α-cristobalite SiO2(101) surface with 4.9 single silanol groups/nm², reaction O-Zr(C5H5)(NMe2)2* + H → O-Zr(C5H5)(NMe2)(NMeCH2)* + H2 (hydrogen abstraction by a radical; following O-H* + ZrCp(NMe2)3 → O-Zr(C5H5)(NMe2)2* + HNMe2; the grafted Zr is bonded to one O of the surface), lateral cell size 1.63 nm² by transition-state theory on HSE06-D3(BJ)//r²SCAN+rVV10 (remark: not checked against measurements) -> log10 reaction rate (s⁻¹ per free site, from the gas, 1 Torr, 100 °C) 5.1, log10 reaction rate (s⁻¹ per free site, from the gas, 1 Torr, 200 °C) 5.2, log10 reaction rate (s⁻¹ per free site, from the gas, 1 Torr, 300 °C) 5.3, log10 reaction rate (s⁻¹ per free site, from the gas, 1 Torr, 400 °C) 5.3
Cl-covered Ge(111), reaction SiCl2(g) + Cl* → SiCl3* (insertion in a surface bond) at a surface Ge atom, 1.25 nm² cell by transition-state theory on rev-vdW-DF2//r²SCAN+rVV10 (remark: not checked against measurements) -> base-10 logarithm of the per-site rate (s⁻¹, per free site) of barrier crossing from the gas at 1 Torr and 300 °C -1.9, base-10 logarithm of the per-site rate (s⁻¹, per free site) of barrier crossing from the gas at 1 Torr and 400 °C -1.4, base-10 logarithm of the per-site rate (s⁻¹, per free site) of barrier crossing from the gas at 1 Torr and 500 °C -1.1, log10 of the surface reaction rate constant in s⁻¹, starting from the adsorbed state, at 300 °C 7.0, log10 of the surface reaction rate constant in s⁻¹, starting from the adsorbed state, at 400 °C 7.6, log10 of the surface reaction rate constant in s⁻¹, starting from the adsorbed state, at 500 °C 8.0
bare RuAl(110), etch step CHF3(g) → CHF2 (on 2 Ru) + F (on 1 Al and 1 Ru) (CHF3 breaking its C-F bond), 1.00 nm² cell by transition-state theory on r²SCAN+rVV10 (remark: not checked against measurements; a lower path may exist; r2SCAN+rVV10's magnetism here may be an artefact) -> log10 of the rate per empty site in s⁻¹ for gas-phase reactant at 1 Torr crossing the barrier at 25 °C -14.3, log10 of the rate per empty site in s⁻¹ for gas-phase reactant at 1 Torr crossing the barrier at 250 °C -6.6, log10 of the rate per empty site in s⁻¹ for gas-phase reactant at 1 Torr crossing the barrier at 600 °C -2.2, log10 of the surface reaction rate constant in s⁻¹ at 25 °C, from the adsorbed state -8.1, log10 of the surface reaction rate constant in s⁻¹ at 250 °C, from the adsorbed state 1.1, log10 of the surface reaction rate constant in s⁻¹ at 600 °C, from the adsorbed state 6.1
bare Ge0.875Sn0.125(001)-2×1 surface, epitaxially strained to germanium (−1.9%), reaction SiH2Cl2(g) → SiHCl2* + H* (dissociative adsorption) at the two atoms of one dimer (bare Ge and bare Ge), lateral cell area of 2.56 nm² by transition-state theory on HSE06-D3(BJ)//r²SCAN+rVV10 (remark: r2SCAN+rVV10 missed its lab check on barriers; one random arrangement of the alloy) -> base-10 logarithm of the per-site rate (s⁻¹, per free site) of barrier crossing from the gas at 1 Torr and 300 °C 0.6, base-10 logarithm of the per-site rate (s⁻¹, per free site) of barrier crossing from the gas at 1 Torr and 400 °C 0.7, base-10 logarithm of the per-site rate (s⁻¹, per free site) of barrier crossing from the gas at 1 Torr and 500 °C 0.8, log10 of the surface reaction rate constant in s⁻¹, starting from the adsorbed state, at 300 °C 6.8, log10 of the surface reaction rate constant in s⁻¹, starting from the adsorbed state, at 400 °C 7.5, log10 of the surface reaction rate constant in s⁻¹, starting from the adsorbed state, at 500 °C 8.1
H/Si(001)-(2×1), reaction SiCl2(g) + H* → SiHCl2* (insertion in a surface bond) at a surface Si atom, lateral cell area of 2.36 nm² by transition-state theory on RPBE//r²SCAN+rVV10 (remark: not checked against measurements) -> base-10 logarithm of the per-site rate (s⁻¹, per free site) of barrier crossing from the gas at 1 Torr and 400 °C -4.7, base-10 logarithm of the per-site rate (s⁻¹, per free site) of barrier crossing from the gas at 1 Torr and 600 °C -3.3, base-10 logarithm of the per-site rate (s⁻¹, per free site) of barrier crossing from the gas at 1 Torr and 800 °C -2.3, base-10 logarithm of the per-site rate (s⁻¹, per free site) of barrier crossing from the gas at 1 Torr and 1000 °C -1.6
hydroxylated rutile SnO2(110) with 4.7 terminal OH and 4.7 μ-OH per nm², reaction O-Sn(NMe2)3* + H2O → O-Sn(NMe2)2(OH)* + HNMe2 (co-reactant's ligand exchange; following O-H* + Sn(NMe2)4 → O-Sn(NMe2)3* + HNMe2; the grafted Sn is bonded to one O and one OH of the surface), lateral cell area of 1.29 nm² by transition-state theory on r²SCAN+rVV10 (remark: this method missed its lab check on barriers; a barrierless path may exist; a lower path may exist; sensitive to the slab's thickness) -> base-10 logarithm of the per-site rate (s⁻¹, per free site) of barrier crossing from the gas at 1 Torr and 100 °C 0.9, base-10 logarithm of the per-site rate (s⁻¹, per free site) of barrier crossing from the gas at 1 Torr and 200 °C 1.1, base-10 logarithm of the per-site rate (s⁻¹, per free site) of barrier crossing from the gas at 1 Torr and 300 °C 1.2, base-10 logarithm of the per-site rate (s⁻¹, per free site) of barrier crossing from the gas at 1 Torr and 400 °C 1.4, log10 of the surface reaction rate constant in s⁻¹, starting from the adsorbed state, at 100 °C 2.4, log10 of the surface reaction rate constant in s⁻¹, starting from the adsorbed state, at 200 °C 4.7
(0001) face of beta-Si3N4 carrying 6.0 NH2 and 6.0 NH groups per square nanometer, etch step (*N)2(*NH)TiF + H2O(g) → (*N)2TiF(OH)···*NH2 (H2O adding across the Ti-N back bond (to *NH); Ti in place of the reacting Si atom), 1.50 nm² slab model by transition-state theory on HSE06-D3(BJ)//r²SCAN+rVV10 (remark: r2SCAN+rVV10 missed its lab check on barriers) -> log10 reaction rate (s⁻¹ per free site, from gas, 1 Torr, 25 °C) -2.4, log10 reaction rate (s⁻¹ per free site, from gas, 1 Torr, 250 °C) -0.7, log10 reaction rate (s⁻¹ per free site, from gas, 1 Torr, 600 °C) 0.3, log10 k (k in s⁻¹, reaction from the adsorbed state, 25 °C) 0.0, log10 k (k in s⁻¹, reaction from the adsorbed state, 250 °C) 4.8, log10 k (k in s⁻¹, reaction from the adsorbed state, 600 °C) 7.4
Si0.5Ge0.5(100)(2×1) with one Cl per dimer atom, etch step (*Ge)(*Si)SiCl2 + HCl(g) → (*Si)SiCl3 + *GeH (HCl breaking the Si-Ge back bond; once the site has reacted with 1 Cl2), A = 1.22 nm² per surface cell by transition-state theory on rev-vdW-DF2//r²SCAN+rVV10 (remark: r2SCAN+rVV10 missed its lab check on barriers; a lower path may exist; includes the strain of a crowded layer; one random arrangement of the alloy) -> log10 of the rate per empty site in s⁻¹ for gas-phase reactant at 1 Torr crossing the barrier at 25 °C -21.8, log10 of the rate per empty site in s⁻¹ for gas-phase reactant at 1 Torr crossing the barrier at 250 °C -11.5, log10 of the rate per empty site in s⁻¹ for gas-phase reactant at 1 Torr crossing the barrier at 600 °C -5.8, log10 of the surface reaction rate constant in s⁻¹ at 25 °C, from the adsorbed state -15.1